[r2SCAN meta-GGA] amorphous InGaZnO4 quenched at 3 K/ps, Zn atom (bonded to 4 O; 2.51 Å from the defect) at interstitial H (charge -1; as a hydroxyl; nearest metals Ga at 2.4 Å, Zn at 2.5 Å, Zn at 2.6 Å, In at 2.7 Å and In at 2.8 Å) (remark: such values missed their lab check; a learned potential made the glass; metals trap two of the electrons, and in HSE06 such forms are almost never as stable as charge +1; includes a lasting rearrangement of the glass): nuclear quadrupole coupling constant C_Q of ⁶⁷Zn = 18.6 MHz, asymmetry parameter η of the electric field gradient tensor = 0.74
[r2SCAN+rVV10//rev-vdW-DF2] the reaction Ni(iPr-amd)2* → Ni(CH3CH(CH2)NC(CH3)NCH(CH3)CH3)(iPr-amd)* + H* on Al/Ni-terminated NiAl(110) precovered with 21.9 Ni per nm², 1.64 nm² cell, iPr-amd: N,N'-diisopropylacetamidinate (remark: the same calculation in rev-vdW-DF2 missed its lab check on clean surfaces' barriers; may include the slab's own magnetism; the barrier may be far too high, as the path may not begin at the reactant's lowest pose): activation energy from the adsorbed reactant = 0.80 eV
[r2SCAN+rVV10] unsupported (011) nanosheet comprising 8 cationic layers of m-HfO2 (P21/c), O → NH substitution, 1 per 37 Å² on each side (remark: not checked against measurements): relative change in interlayer spacing from the bulk value for cation layers 1 and 2 (layer 1 at the surface, mean of the two faces) = -15.3 %, relative change in interlayer spacing from the bulk value for cation layers 2 and 3 (layer 1 at the surface, mean of the two faces) = 4.8 %, relative change in interlayer spacing from the bulk value for cation layers 3 and 4 (layer 1 at the surface, mean of the two faces) = -2.6 %, relative change in interlayer spacing from the bulk value for cation layers 4 and 5 (layer 1 at the surface, mean of the two faces) = 1.2 %
[rev-vdW-DF2] H adsorbed atomically on PtSi(011) with Si termination (axes b < a < c): net Bader charge of the adsorbate = -0.61 e, work function change upon adsorption at one adsorbate per 1.58 nm² = -0.03 eV, ω_max of the adsorbate (harmonic) = 2091 cm^-1
[transition-state theory on HSE06-D3(BJ)//r2SCAN+rVV10] amorphous SiO2 with 4.1 OH per 100 Å² of surface, reaction [C4H12NSi]* + Ru(acac)2(CO)2 → [C4H12NSi]Ru(acac)2(CO)* + CO (Ru(acac)2(CO)2 = bis(acetylacetonato)dicarbonylruthenium) at a full inhibitor layer of bis(dimethylamino)dimethylsilane (bound by SiMe2(NMe2)2 + H* → SiC4H12N* + C2H7N; 2.1 per nm²), less one molecule per cell,, 1.45 nm² supercell, gas pressure 10 Pa (remark: not checked against measurements; one patch of a glass that a learned potential made; the reference layer relaxed to a lower form; the slab has a lower form; with estimated vibrations): log₁₀ of the net reaction rate per surface site (s⁻¹) at 150 °C, side reactions ignored = -19.1, log₁₀ of the net reaction rate per surface site (s⁻¹) at 250 °C, side reactions ignored = -16.0, log₁₀ of the net reaction rate per surface site (s⁻¹) at 350 °C, side reactions ignored = -14.0
[r2SCAN meta-GGA] Al at the Σ5 (001) twist grain boundary in bcc Mo, 1.01 solute atoms per nm² (remark: this method missed its lab check): impurity segregation energy at its preferred segregation site, relative to its preferred site in bulk molybdenum (negative if bound) = -0.29 eV
[ωB97M-V//ωB97X-D3(BJ)] cleavage of the AlI–Cl bond in gas-phase AlClI (remark: not checked against measurements): 0 K bond dissociation energy = 2.94 eV
[HSE06 hybrid DFT] wurtzite AlN with Cr on 16.7% of the cation sites, stress-free, one quasi-random Al40Cr8N48 cell, single domain (remark: not checked against measurements): e33 piezoelectric coefficient = 2.13 C/m2, e31 piezoelectric coefficient = -0.61 C/m2, e15 piezoelectric coefficient = -0.11 C/m2, effective e31 of a clamped film = -1.63 C/m2
[rev-vdW-DF2//r2SCAN+rVV10] clean TiN(100), tetrakis(dimethylamido)zirconium adsorbed on a full inhibitor layer of acetic acid (bound by AcOH → C2H3O2* + ½ H2; 5.6 per nm²), less one molecule per cell,, simulation cell cross-section 1.78 nm² (remark: not checked against measurements; its electronic state is in doubt): molecular adsorption energy (negative if bound) = -0.98 eV
[DD-r2SCAN] corundum (Al2O3), Li_Al center, most favourable atomic arrangement for each defect charge (remark: not checked against measurements): Ω_rel for q = -1 with E_F at the valence-band maximum = 4.0 Å3, relaxation volume at charge -1, Fermi level at the bottom of the conduction band = -4.0 Å3
[r2SCAN on HSE06 geometries] diamond cubic Si [Fd-3m, no. 227], Nb_i center, charge 0, spin 1/2, about C3v symmetry, nucleus: Si with 4 Si at 2.32 to 2.48 Å and 1 Nb at 2.46 Å, 2.46 Å from the atom with the most spin, mean of 3 alike (remark: sensitive to the k-mesh; rough, as it's sensitive to the k-mesh; the isotropic part lacks core polarization): isotropic HFCC of ²⁹Si = 10.1 MHz, axial component b of the ²⁹Si hyperfine tensor (A∥ = a + 2b) = -0.34 MHz
[r2SCAN-D4//ωB97X-D3(BJ)] gas-phase dissociative ionization e⁻ + Si(nPr)Cl2 → SiCl2 + nPr⁺ (rearranged) + 2 e⁻ (remark: not checked against measurements): 0 K thermochemical limit for the reaction = 9.24 eV
[r2SCAN meta-GGA] germanium dangling bond back-bonded to three germanium atoms near the interface of SiO2 with Ge(001), 0.7 Å into the Ge from interface 1, total charge +1, reaction: Ge-H + H in a bond of the channel → bare Ge + H2 (remark: one path at one site in one model; not checked against measurements): activation barrier in the forward direction = 0.88 eV, energy of the transition state relative to the final state = 0.70 eV, ΔE_rxn = 0.18 eV
[optB88-vdW//rev-vdW-DF2] splitting of chemisorbed CH3CNCH3 into adsorbed CH3CNCH2 and a hydrogen adatom on Al-terminated θ-CuAl2(001) (remark: not checked against measurements): reaction energy with each species adsorbed separately = 0.28 eV
[a collision-limit estimate on ωB97M-V//PBE0-D3(BJ)] the gas-phase reaction Ru(acnac)2 → Ru(acnac) + acnac, acnac: 4-methylamino-3-penten-2-onato (remark: not checked against measurements): common logarithm of an upper bound on the high-pressure-limit rate constant in s⁻¹ at 200 °C = -25.8, common logarithm of an upper bound on the high-pressure-limit rate constant in s⁻¹ at 300 °C = -17.5, common logarithm of an upper bound on the high-pressure-limit rate constant in s⁻¹ at 400 °C = -11.7
[rev-vdW-DF2] CH3C(O)NC* + O* -> CH2C(O)NC* + OH* on Ru (10-15) (remark: this method missed its lab check; the barrier may be too low, as DFT didn't follow the whole path): E_a relative to separately adsorbed reactants = 1.43 eV